Calculated properties

When the TiN/HfO2/SiO2 heterostructure (t_HfO2 = 1.8 nm, t_SiO2 = 0.7 nm) whose cap, oxygen and contact planes respectively contain 1 Ti, 3 vacant site(s) and 4 vacant site(s) is calculated with DFT (PBEsol), the interface separation work (W_sep) is 10.1 J m-2.